O6PbSr2Ti (P4/mmm) / DFT-PBE / formation energy: -2.32 eV per atom
Ge3HfS2Se6, two-dimensional structure / WC / density of states within about 0.2 eV of the Fermi level: 0.276 states/eV per atom
F9Fe2K3Zn (P4/mmm) / PBE+U / lattice constant a: 4.208 Å / lattice constant c: 12.30 Å
Co2MnNi2Pt3 (P4mm) / MACE-MPA-0 (machine-learned potential) / lowest optical phonon at the zone centre (negative if imaginary): 54.44 cm⁻¹
La2GaInO6 (P4/mmm) / DFT (LDA) / lowest optical phonon at the zone centre (negative if imaginary): -180.4 cm⁻¹
TaNbCN (P3m1) / DFT-PBEsol / formation energy: -0.82 eV per atom
Ga2Pd2Sr (I4/mmm) / MS2 / calculated band gap: 0.00 eV
MgY2NiAg (Cmmm), +1.5% biaxial strain in the (100) plane / DFT-PBEsol / volume: 21.9 Å³ per atom
GeO4W (Cmmm) / PET-MAD-S 1.6 (machine-learned potential) / bulk modulus: 265 GPa
Sr2CoMoO6 (Fm-3m), at 2 GPa / optB88-vdW / density of states within about 0.2 eV of the Fermi level: 0.184 states/eV per atom / spin polarisation near the Fermi level: 98.04 % / largest spin moment on one atom: 0.977 μB
CsO6Re2 (Fd-3m) / TPSS (remark: doubtful: it includes the strain energy of another functional's geometry) / formation energy: -1.59 eV per atom
Mg3O8Zn5 (Pm), +2.25% shear strain between [001] and [010] / PBEsol+D3 (remark: doubtful: the differences between the cells may be largely numerical noise or rounding) / hole mass (harmonic mean over directions): 0.777 m_e
Cs2HgSe (Fm-3m) / DFT-PBEsol / mean electron effective mass: 0.28 electron masses
MoNi (P4/mmm) / rSCAN / density of states within about 0.2 eV of the Fermi level: 0.982 states/eV per atom / mean Fermi velocity: 4.125 10⁵ m/s
LiOsO3 (R-3c) / r2SCAN+D3(BJ) / formation energy: -1.48 eV per atom
F7FeLi4 (F-43m) / DFT-PBEsol (remark: doubtful) / hole mass (harmonic mean over directions): 5.611 m_e